vdW-DF-cx predicts that Au2Ag3In3 in Pmm2 (under uniaxial strain of -4.5% in the [100] direction) has a mean density of states in a window of roughly ±0.2 eV centred on EF of 0.301 states/eV per atom.
r²SCAN gives bcc Ag a mean density of states in a window of roughly ±0.2 eV centred on EF of 0.272 states/eV per atom and an average Fermi velocity of 14.40 10⁵ m/s.
PW91 predicts that CsKCrF6 in F-43m has a mean density of states in a window of roughly ±0.2 eV centred on EF of 0.828 states/eV per atom, a spin polarisation near the Fermi level of 100 % and a largest atomic spin magnetic moment of 1.845 Bohr magnetons.
PW91 gives S in Pm-3m (at 4.5 GPa) a mean density of states in a window of roughly ±0.2 eV centred on EF of 0.427 states/eV per atom and an average Fermi velocity of 15.26 10⁵ m/s.
revTPSS predicts that HfWSi2 in P4/mmm has a mean density of states in a window of roughly ±0.2 eV centred on EF of 0.618 states/eV per atom and an average Fermi velocity of 3.887 10⁵ m/s.
r²SCAN predicts that Zr3Mn3Bi2 in R32 has a mean density of states in a window of roughly ±0.2 eV centred on EF of 0.824 states/eV per atom, a spin polarisation near the Fermi level of 2.80 % and a largest atomic spin magnetic moment of 3.562 Bohr magnetons.
RPBE+SOC predicts that a two-dimensional (2D) nanosheet of Zr3Se4Te2 (cell parameters taken from Pt3Se4Te2) has a mean density of states in a window of roughly ±0.2 eV centred on EF of 0.176 states/eV per atom.
GGA-PBE gives Al in Fm-3m (at 9 GPa) a mean density of states in a window of roughly ±0.2 eV centred on EF of 0.358 states/eV per atom and an average Fermi velocity of 14.65 10⁵ m/s.
rev-vdW-DF2 predicts that Zr2CN in R-3m has a mean density of states in a window of roughly ±0.2 eV centred on EF of 0.254 states/eV per atom and an average Fermi velocity of 8.112 10⁵ m/s.
PW91 gives fluorite-type PtAl2 in Fm-3m a mean density of states in a window of roughly ±0.2 eV centred on EF of 0.397 states/eV per atom and an average Fermi velocity of 9.894 10⁵ m/s.
PBEsol+D3+SOC gives SbSe3 in P4/mmm (strained +1.8% in shear between [001] and [100]) a mean density of states in a window of roughly ±0.2 eV centred on EF of 0.556 states/eV per atom.
TPSS predicts that WMo3N4 in P-3m1 (+1% biaxial strain in the (0001) plane) has a mean density of states in a window of roughly ±0.2 eV centred on EF of 0.371 states/eV per atom.